Simulation summary

Crystal; Case; Theory; Average bond length for the stretching mode [Å]; Longitudinal interatomic force constant (Cartesian IFC) of the bond [eV/Å²]; Relative weight of the specified vibration in the band [%]
α-cristobalite SiO2(101) with 4.9 single silanols per nm²; "band of the Si-O stretch of OH bonded to Si (mixed with the bend of OH bonded to Si; motion of the slab's own bonds; 9 modes per cell) at the reacting site before the step O-H* + Hf(OiPr)4 → O-Hf(OiPr)3* + iPrOH, 1.6 nm² cell"; r2SCAN+rVV10; 1.630; 26.3; 54